KLu2AuO4 (P-3m1, trigonal), gap: HSE06, wavelength: 589, thickness: 500 / r2SCAN+rVV10 with independent particles and HSE06's gap, at 589 nm / n at 589 nm (for ħω < direct E_g): 2.20 / birefringence Δn at 589 nm for a photon energy below the direct gap: 0.186
CsTaB2O6 (Amm2, orthorhombic), gap: HSE06, wavelength: 589, thickness: 500 / r2SCAN with independent particles and HSE06's gap, at 589 nm / n at 589 nm (for ħω < direct E_g): 1.80 / birefringence Δn at 589 nm for a photon energy below the direct gap: 0.047
Ca5Fe3O8 (F222, orthorhombic), gap: HSE06, wavelength: 589, thickness: 500 / r2SCAN+U with independent particles and HSE06's gap, at 589 nm / n at 589 nm (for ħω < direct E_g): 2.01 / birefringence Δn at 589 nm for a photon energy below the direct gap: 0.015
RbInSe2 (I4/mcm, tetragonal), gap: HSE06, wavelength: 589, thickness: 500 / r2SCAN+rVV10 with independent particles and HSE06's gap, at 589 nm / n at 589 nm (for ħω < direct E_g): 2.48 / birefringence Δn at 589 nm for a photon energy below the direct gap: 0.236
tetragonal inverse spinel Mg2SnO4, gap: G0W0, wavelength: 589, thickness: 500 / r2SCAN with independent particles and G0W0's gap, at 589 nm / n at 589 nm (for ħω < direct E_g): 1.74 / birefringence Δn at 589 nm for a photon energy below the direct gap: 0.004
MnPO3F (P63mc), gap: HSE06, wavelength: 589, thickness: 500 / r2SCAN+rVV10 with independent particles and HSE06's gap, at 589 nm / n at 589 nm (for ħω < direct E_g): 1.63 / birefringence Δn at 589 nm for a photon energy below the direct gap: 0.002
CsFeO2 (I-42d), gap: own, wavelength: 589, thickness: 500 / r2SCAN+U with independent particles and r2SCAN+U's gap, at 589 nm / n at 589 nm (for ħω < direct E_g): 2.09 / birefringence Δn at 589 nm for a photon energy below the direct gap: 0.040
Li3FeNbO5 (Cm, monoclinic), gap: HSE06, wavelength: 589, thickness: 500 / r2SCAN+U with independent particles and HSE06's gap, at 589 nm / n at 589 nm (for ħω < direct E_g): 2.20 / birefringence Δn at 589 nm for a photon energy below the direct gap: 0.144